DFT results

| Crystal | Space group | Case | Functional | Remark | Result |
|---|---|---|---|---|---|
| La3In4Ge | I4/mcm | crystal structure from r2SCAN | r²SCAN with spin–orbit coupling | - | ρλ along the a axis at constant λ 32.6 ×10⁻¹⁶ Ω m²; resistivity–mean free path product for transport along c, constant-λ approximation 29.8 ×10⁻¹⁶ Ω m²; ρ×λ figure of merit (constant mean free path, from the isotropic average of the conductivity tensor) 31.6 ×10⁻¹⁶ Ω m² |
| YPd2Ge | Pnma | r2SCAN structure, axes c < b < a | HSE | - | ρλ along the a axis at constant λ 40.2 ×10⁻¹⁶ Ω m²; ρλ along the b axis at constant λ 23.4 ×10⁻¹⁶ Ω m²; resistivity–mean free path product for transport along c, constant-λ approximation 54.5 ×10⁻¹⁶ Ω m²; ρ×λ figure of merit (constant mean free path, from the isotropic average of the conductivity tensor) 34.9 ×10⁻¹⁶ Ω m² |
| K3Au5Tl | Imma | r2SCAN structure, axes a < c < b | LAK | - | ρλ along the a axis at constant λ 26.2 ×10⁻¹⁶ Ω m²; ρλ along the b axis at constant λ 50.0 ×10⁻¹⁶ Ω m²; resistivity–mean free path product for transport along c, constant-λ approximation 49.3 ×10⁻¹⁶ Ω m²; ρ×λ figure of merit (constant mean free path, from the isotropic average of the conductivity tensor) 38.3 ×10⁻¹⁶ Ω m² |
| fluorite-type PtGa2 | Fm-3m | - | LAK | not checked against measurements | product of bulk resistivity and electron mean free path, ρ₀λ, for constant mean free path 8.17 ×10⁻¹⁶ Ω m² |
| Li2Pt | P6/mmm | crystal structure from r2SCAN | GGA-PBEsol | the lattice has imaginary phonons at 295 K in one or more functionals | ρλ along the a axis at constant λ 25.6 ×10⁻¹⁶ Ω m²; resistivity–mean free path product for transport along c, constant-λ approximation 6.72 ×10⁻¹⁶ Ω m²; ρ×λ figure of merit (constant mean free path, from the isotropic average of the conductivity tensor) 13.2 ×10⁻¹⁶ Ω m² |
| RbTe6 | C2/c | r²SCAN geometry, b < a < c setting | HSE | without dispersion, so weakly bound layers or chains may lie too far apart | ρ×λ figure of merit (constant mean free path, from the isotropic average of the conductivity tensor) 40.7 ×10⁻¹⁶ Ω m² |
| Zr3Te | I-4 | crystal structure from r2SCAN | HSE | - | ρλ along the a axis at constant λ 40.3 ×10⁻¹⁶ Ω m²; resistivity–mean free path product for transport along c, constant-λ approximation 75.3 ×10⁻¹⁶ Ω m²; ρ×λ figure of merit (constant mean free path, from the isotropic average of the conductivity tensor) 47.7 ×10⁻¹⁶ Ω m² |
| LiMg2Ga | Fm-3m | r2SCAN structure | r²SCAN with spin–orbit coupling | - | product of bulk resistivity and electron mean free path, ρ₀λ, for constant mean free path 24.2 ×10⁻¹⁶ Ω m² |
| L21 Ni2HfAl | - | - | LAK | not checked against measurements | product of bulk resistivity and electron mean free path, ρ₀λ, for constant mean free path 9.76 ×10⁻¹⁶ Ω m² |
| α-LuAlB4 | - | r²SCAN geometry, c < a < b setting | GGA-PBEsol | - | ρλ along the a axis at constant λ 33.0 ×10⁻¹⁶ Ω m²; ρλ along the b axis at constant λ 33.1 ×10⁻¹⁶ Ω m²; resistivity–mean free path product for transport along c, constant-λ approximation 13.8 ×10⁻¹⁶ Ω m²; ρ×λ figure of merit (constant mean free path, from the isotropic average of the conductivity tensor) 22.6 ×10⁻¹⁶ Ω m² |
| ditungsten nitride | I41/amd | - | GGA-PBEsol | not checked against measurements; the phonons aren't converged; the lattice has imaginary phonons at 295 K in one or more functionals | ρλ along the a axis at constant λ 7.67 ×10⁻¹⁶ Ω m²; resistivity–mean free path product for transport along c, constant-λ approximation 9.25 ×10⁻¹⁶ Ω m²; ρλ averaged over directions at constant λ 8.13 ×10⁻¹⁶ Ω m² |
| B1 lanthanum monosulphide | - | crystal structure from r2SCAN | GGA-PBEsol | without dispersion, so weakly bound layers or chains may lie too far apart | product of bulk resistivity and electron mean free path, ρ₀λ, for constant mean free path 11.4 ×10⁻¹⁶ Ω m² |
| Y2B3C2 | Cmmm | r2SCAN-optimized geometry with lattice parameters a < c < b | r²SCAN | - | ρλ along the a axis at constant λ 15.5 ×10⁻¹⁶ Ω m²; ρλ along the b axis at constant λ 10.2 ×10⁻¹⁶ Ω m²; resistivity–mean free path product for transport along c, constant-λ approximation 17.5 ×10⁻¹⁶ Ω m²; ρ×λ figure of merit (constant mean free path, from the isotropic average of the conductivity tensor) 13.7 ×10⁻¹⁶ Ω m² |
| chromium diphosphide | C2/m | structure optimized with r2SCAN, axes chosen so that a > c > b | GGA-PBEsol | - | ρ×λ figure of merit (constant mean free path, from the isotropic average of the conductivity tensor) 34.4 ×10⁻¹⁶ Ω m² |
| eta2-CuAl | - | - | LAK | not checked against measurements | ρxx λ along a in the constant-mean-free-path approximation 14.9 ×10⁻¹⁶ Ω m²; ρyy λ along b in the constant-mean-free-path approximation 11.0 ×10⁻¹⁶ Ω m²; product of resistivity and mean free path (ρλ)_zz at constant λ 12.2 ×10⁻¹⁶ Ω m²; resistivity–mean free path product ρλ, xz component, constant-λ approximation 1.98 ×10⁻¹⁶ Ω m²; ρλ averaged over directions at constant λ 12.3 ×10⁻¹⁶ Ω m² |
| Sc4Ir7Si6 | Im-3m | crystal structure from r2SCAN | r²SCAN | - | product of bulk resistivity and electron mean free path, ρ₀λ, for constant mean free path 24.3 ×10⁻¹⁶ Ω m² |
| SrCu2Ge2 | I4/mmm | crystal structure from r2SCAN | GGA-PBEsol | - | ρλ along the a axis at constant λ 14.9 ×10⁻¹⁶ Ω m²; resistivity–mean free path product for transport along c, constant-λ approximation 10.3 ×10⁻¹⁶ Ω m²; ρ×λ figure of merit (constant mean free path, from the isotropic average of the conductivity tensor) 13.0 ×10⁻¹⁶ Ω m² |
| CsCl-type ScIr | - | crystal structure from r2SCAN | r²SCAN with spin–orbit coupling | - | product of bulk resistivity and electron mean free path, ρ₀λ, for constant mean free path 38.7 ×10⁻¹⁶ Ω m² |
| Ni3Pb2S2 | R-3m | crystal structure from r2SCAN | r²SCAN | - | ρλ along the a axis at constant λ 31.4 ×10⁻¹⁶ Ω m²; resistivity–mean free path product for transport along c, constant-λ approximation 41.9 ×10⁻¹⁶ Ω m²; ρ×λ figure of merit (constant mean free path, from the isotropic average of the conductivity tensor) 34.2 ×10⁻¹⁶ Ω m² |
| hafnium silicon telluride | P4/nmm | crystal structure from r2SCAN | GGA-PBEsol | without dispersion, so weakly bound layers or chains may lie too far apart | ρλ along the a axis at constant λ 19.7 ×10⁻¹⁶ Ω m²; resistivity–mean free path product for transport along c, constant-λ approximation 223 ×10⁻¹⁶ Ω m²; ρ×λ figure of merit (constant mean free path, from the isotropic average of the conductivity tensor) 28.3 ×10⁻¹⁶ Ω m² |
| LaPd2Ga2 | P4/nmm | crystal structure from r2SCAN | HSE | a lower, magnetic state may exist | ρλ along the a axis at constant λ 9.67 ×10⁻¹⁶ Ω m²; resistivity–mean free path product for transport along c, constant-λ approximation 35.8 ×10⁻¹⁶ Ω m²; ρ×λ figure of merit (constant mean free path, from the isotropic average of the conductivity tensor) 12.8 ×10⁻¹⁶ Ω m² |
| D024 HfPd3 | P63/mmc | crystal structure from r2SCAN | GGA-PBEsol | - | ρλ along the a axis at constant λ 48.7 ×10⁻¹⁶ Ω m²; resistivity–mean free path product for transport along c, constant-λ approximation 28.0 ×10⁻¹⁶ Ω m²; ρ×λ figure of merit (constant mean free path, from the isotropic average of the conductivity tensor) 39.0 ×10⁻¹⁶ Ω m² |
| antiperovskite Sc3PbB | - | crystal structure from r2SCAN | HSE | - | product of bulk resistivity and electron mean free path, ρ₀λ, for constant mean free path 95.4 ×10⁻¹⁶ Ω m² |
| Pd2Tl | Pnma | r²SCAN geometry, b < a < c setting | LAK | - | ρλ along the a axis at constant λ 29.5 ×10⁻¹⁶ Ω m²; ρλ along the b axis at constant λ 12.8 ×10⁻¹⁶ Ω m²; resistivity–mean free path product for transport along c, constant-λ approximation 10.9 ×10⁻¹⁶ Ω m²; ρ×λ figure of merit (constant mean free path, from the isotropic average of the conductivity tensor) 14.7 ×10⁻¹⁶ Ω m² |
| Hf3Al3C5 | P63/mmc | crystal structure from r2SCAN | r²SCAN | - | ρλ along the a axis at constant λ 22.2 ×10⁻¹⁶ Ω m²; resistivity–mean free path product for transport along c, constant-λ approximation 1460 ×10⁻¹⁶ Ω m²; ρ×λ figure of merit (constant mean free path, from the isotropic average of the conductivity tensor) 33.0 ×10⁻¹⁶ Ω m² |
| Y2Zn17 | R-3m | r2SCAN structure | LAK | - | ρλ along the a axis at constant λ 20.4 ×10⁻¹⁶ Ω m²; resistivity–mean free path product for transport along c, constant-λ approximation 19.4 ×10⁻¹⁶ Ω m²; ρ×λ figure of merit (constant mean free path, from the isotropic average of the conductivity tensor) 20.0 ×10⁻¹⁶ Ω m² |
| Lu2CoGa8 | P4/mmm | crystal structure from r2SCAN | r²SCAN with spin–orbit coupling | - | ρλ along the a axis at constant λ 11.3 ×10⁻¹⁶ Ω m²; resistivity–mean free path product for transport along c, constant-λ approximation 28.3 ×10⁻¹⁶ Ω m²; ρ×λ figure of merit (constant mean free path, from the isotropic average of the conductivity tensor) 14.1 ×10⁻¹⁶ Ω m² |
| LaPd2Si2 | I4/mmm | crystal structure from r2SCAN | GGA-PBEsol | - | ρλ along the a axis at constant λ 15.1 ×10⁻¹⁶ Ω m²; resistivity–mean free path product for transport along c, constant-λ approximation 8.63 ×10⁻¹⁶ Ω m²; ρ×λ figure of merit (constant mean free path, from the isotropic average of the conductivity tensor) 12.1 ×10⁻¹⁶ Ω m² |
| V3Ga2N | P4132 | crystal structure from r2SCAN | r²SCAN with spin–orbit coupling | a lower, magnetic state may exist | product of bulk resistivity and electron mean free path, ρ₀λ, for constant mean free path 43.1 ×10⁻¹⁶ Ω m² |
| Ag3O | P-31m | r2SCAN structure | GGA-PBEsol | it has a gap, or nearly one, in some functional, so may be no metal | ρλ along the a axis at constant λ 47.1 ×10⁻¹⁶ Ω m²; resistivity–mean free path product for transport along c, constant-λ approximation 34.1 ×10⁻¹⁶ Ω m²; ρ×λ figure of merit (constant mean free path, from the isotropic average of the conductivity tensor) 41.8 ×10⁻¹⁶ Ω m² |
| RhIn3 | P42/mnm | crystal structure from r2SCAN | GGA-PBEsol | - | ρλ along the a axis at constant λ 47.8 ×10⁻¹⁶ Ω m²; resistivity–mean free path product for transport along c, constant-λ approximation 32.3 ×10⁻¹⁶ Ω m²; ρ×λ figure of merit (constant mean free path, from the isotropic average of the conductivity tensor) 41.2 ×10⁻¹⁶ Ω m² |
| Mg2Rh | I4/mmm | crystal structure from r2SCAN | r²SCAN | - | ρλ along the a axis at constant λ 14.9 ×10⁻¹⁶ Ω m²; resistivity–mean free path product for transport along c, constant-λ approximation 10.7 ×10⁻¹⁶ Ω m²; ρ×λ figure of merit (constant mean free path, from the isotropic average of the conductivity tensor) 13.2 ×10⁻¹⁶ Ω m² |